Calculated properties

Q: What does GGA-PBE give for Sr2HfMnO6 (P4/mmm) (+4.5% uniaxial strain along [100]) (remark: not the ground state)?
A: The magnetic moment per atom is 0.3 μB per atom.

Q: What does GGA-PBE give for Hg1 O14 P4 V2 (P$\bar{1}$) (-3% biaxial strain in (010), no Poisson relaxation)?
A: The magnetic moment per atom is 0.1 μB per atom.

Q: What does GGA-PBEsol give for Mg2CdFeO4 (P4/mmm) (at 2.5 GPa)?
A: The magnetic moment per atom is 0.4 μB per atom.

Q: What does rSCAN give for Hf2 O8 Ti1 V1 (P2/m) (+4.5% shear deformation between [001] and [010])?
A: The magnetic moment per atom is 0.1 μB per atom.

Task: estimate the DFT-LDA result for Fe1 Mo1 Ni2 (Pmmm) (ε$_{biax}$ = +3% in the (001) plane).
Answer: magnetic moment per atom 0.0 μB per atom

Q: What does AM05 give for TaMnP (P4/nmm)?
A: The magnetic moment per atom is 0.5 μB per atom.

Task: estimate the HSE result for Fe1 Mn1 O3 (R3c) (remark: not the ground state).
Answer: magnetic moment per atom 1.7 μB per atom

Q: What does PBE+U give for monazite-type PbCrO$_{4}$?
A: The magnetic moment per atom is 0.0 μB per atom.

Q: What does GGA-PBE give for KYCr2O6 (P-6m2)?
A: The magnetic moment per atom is 0.3 μB per atom.

Task: estimate the PBE+U result for Ca1 Co1 F6 Rb2 (P4/mmm).
Answer: magnetic moment per atom 0.0 μB per atom

Q: What does r²SCAN give for cubic perovskite LaFeO$_{3}$ (under an applied pressure of 5 GPa) (remark: doubtful)?
A: The magnetic moment per atom is 0.8 μB per atom.
As measured, LaFeO3 (orthorhombic perovskite, Pnma) at ambient pressure has a saturation moment per atom of 0.0088 μB (single crystal, in a saturating field, weak ferromagnetic moment of canted antiferromagnet, bulk).

Task: estimate the MS2 result for S2 Se2 V1 W1 (P3m1).
Answer: magnetic moment per atom 0.2 μB per atom